DFT results

Q: What does DFT (PBEsol) give for a (10-10) slab of CeCuAl in P-62m (5.9 Å slab)?
A: The electron work function is 2.73 eV.

Q: What does r2SCAN+rVV10 give for the (110) surface of ZrRhAs in F-43m (4.3 Å film)?
A: The ionization potential (IP) is 3.95 eV.

Task: estimate the HSE06 hybrid DFT result for Zn substituting for Au in RbKAuSb in Amm2 (1 in 8).
Answer: calculated maximum gap around the Fermi energy 1.111 eV and calculated energy of the lowest unoccupied state relative to the highest occupied state 0.000 eV

Q: What does r2SCAN meta-GGA give for MgZrO3 in Pnma?
A: The directionally averaged hole effective mass (harmonic mean) is 0.913 m_0.